{"compound": "low-density amorphous structure of InGaZnO₄ at 5.53 grams per cubic centimetre", "system": "O atom (bonded to 1 In and 3 Zn; 2.77 Å from the defect) at an O vacancy holding one H (charge -1; as H on metal; the missing O was bonded to 1 In, 1 Ga and 1 Zn; nearest metals Zn at 1.8 Å, In at 2.4 Å, Ga at 2.8 Å, In at 2.9 Å and Zn at 3.0 Å)", "method": "r2SCAN", "remark": "not checked against measurements; a learned potential made the glass; metals trap two of the electrons, and in HSE06 such forms are almost never as stable as charge +1; includes a lasting rearrangement of the glass; without the cell's charged background, about 0.2 eV higher per unit of positive charge; with the core hole its sign may differ", "O 1s XPS binding energy shift (initial-state approximation) referenced to the mean of all O sites in the defect-free film [eV]": -0.12, "initial-state O 1s core-level binding energy shift relative to the same atom in the defect-free structure [eV]": -0.07}